DFT results

| formula | symmetry | case | method | remark | theoretical VBM–CBM gap [eV] | experiment |
|---|---|---|---|---|---|---|
| Ge4AsP3 | I4mm, #107 | at 9 GPa | HSEsol | - | 0.00 | - |
| RhAl2 | Pmmm, #47 | on the lattice of Al2Cu | HSE12s | doubtful: it relaxed to a cell whose proportions differ from the given one's by over 8% | 0.00 | - |
| Pb3Mo2Sb | Fmm2, #42 | - | HISS | - | 0.00 | - |
| ReO3 | P4/mmm, #123 | - | GGA-PBEsol | - | 0.00 | ReO3 (Pm-3m): band gap 0 eV (metallic, no gap) |
| BaMg2Pt | R3m | - | HSE | - | 0.00 | - |
| CdCa2SO6 | R-3, #148 | - | r²SCAN+D3(BJ) | - | 2.68 | - |
| SnZnCu2S3Se | P1, #1 | - | HSEsol | - | 1.27 | - |
| B2PSb | R3m, #160 | - | M06-SX | - | 0.89 | - |